Re3P4 (C2/m), r2SCAN-relaxed structure, b < c < a | DFT (PBEsol) | mean Fermi velocity: 4.43 ×10⁵ m/s
YRh3Si2 (P6/mmm), r2SCAN structure | r2SCAN with spin–orbit coupling | mean Fermi velocity: 8.43 ×10⁵ m/s
Nb2PdS6 (C2/m), r2SCAN structure, axes b < c < a | DFT (PBEsol) (remark: without dispersion, so weakly bound layers or chains may lie too far apart; it has a gap, or nearly one, in some functional, so may be no metal) | mean Fermi velocity: 4.91 ×10⁵ m/s
NbReSi (P-62m), DFT-r2SCAN optimised crystal structure | HSE06 hybrid DFT | mean Fermi velocity: 3.62 ×10⁵ m/s
CsCl-type PdBe, DFT-r2SCAN optimised crystal structure | DFT (PBEsol) (remark: the lattice has imaginary phonons at 295 K in one or more functionals) | mean Fermi velocity: 8.24 ×10⁵ m/s
NbAu2 (P6/mmm), DFT-r2SCAN optimised crystal structure | DFT (PBEsol) (remark: the lattice has imaginary phonons at 295 K in one or more functionals) | mean Fermi velocity: 7.28 ×10⁵ m/s
Ba5Sn3 (I4/mcm), DFT-r2SCAN optimised crystal structure | HSE06 hybrid DFT (remark: its Fermi surface is small, so slight doping could change this greatly) | mean Fermi velocity: 2.77 ×10⁵ m/s
YAuGe (P63mc), DFT-r2SCAN optimised crystal structure | r2SCAN meta-GGA | mean Fermi velocity: 3.94 ×10⁵ m/s
Lu2Pt (Pnma), after r2SCAN structural relaxation, unit cell with b < a < c | r2SCAN with spin–orbit coupling | mean Fermi velocity: 2.24 ×10⁵ m/s
La5Pb3As (P63/mcm), DFT-r2SCAN optimised crystal structure | r2SCAN meta-GGA (remark: its Fermi surface is small, so slight doping could change this greatly) | mean Fermi velocity: 2.05 ×10⁵ m/s
Pt2Al3 (P-3m1), r2SCAN structure | HSE06 hybrid DFT | mean Fermi velocity: 11.9 ×10⁵ m/s
Zr2Al3 (Fdd2), r2SCAN structure, axes c < a < b | DFT (PBEsol) | mean Fermi velocity: 3.66 ×10⁵ m/s
Nb5Ga4 (P63/mcm), DFT-r2SCAN optimised crystal structure | LAK | mean Fermi velocity: 3.82 ×10⁵ m/s
SrAuCd (Pnma), after r2SCAN structural relaxation, unit cell with b < a < c | r2SCAN with spin–orbit coupling | mean Fermi velocity: 5.68 ×10⁵ m/s
TiOsGe (Ima2), r2SCAN structure, axes c < a < b | LAK | mean Fermi velocity: 2.78 ×10⁵ m/s
1T-Ta2CS2, DFT-r2SCAN optimised crystal structure | DFT (PBEsol) (remark: without dispersion, so weakly bound layers or chains may lie too far apart) | mean Fermi velocity: 6.40 ×10⁵ m/s
melonite (NiTe2), DFT-r2SCAN optimised crystal structure | DFT (PBEsol) (remark: without dispersion, so weakly bound layers or chains may lie too far apart) | mean Fermi velocity: 6.67 ×10⁵ m/s
D024 HfPd3 (P63/mmc), r2SCAN structure | r2SCAN meta-GGA | mean Fermi velocity: 6.38 ×10⁵ m/s
SrBi3 (Pm-3m), DFT-r2SCAN optimised crystal structure | LAK (remark: without dispersion, so weakly bound layers or chains may lie too far apart) | mean Fermi velocity: 11.5 ×10⁵ m/s
YRh3B2 (P6/mmm), DFT-r2SCAN optimised crystal structure | LAK | mean Fermi velocity: 6.09 ×10⁵ m/s
RhSn2 (Cmce), r2SCAN-relaxed structure, b < c < a | LAK | mean Fermi velocity: 6.96 ×10⁵ m/s
NbRh (Pmma), r2SCAN structure, axes b < c < a | LAK | mean Fermi velocity: 4.99 ×10⁵ m/s
LaI (P63/mmc), DFT-r2SCAN optimised crystal structure | r2SCAN with spin–orbit coupling (remark: the structure isn't fully relaxed; without dispersion, so weakly bound layers or chains may lie too far apart) | mean Fermi velocity: 4.78 ×10⁵ m/s
Mg2Ni3Si Laves phase, DFT-r2SCAN optimised crystal structure | r2SCAN meta-GGA | mean Fermi velocity: 4.67 ×10⁵ m/s